DFT results

We ran HSE06 on a (10-10)-oriented Ca2MgRh3 surface (space group No. 194) (d_slab = 14.2 Å) and found that its density of states within about 0.2 eV of the Fermi level is 0.508 states/eV per atom.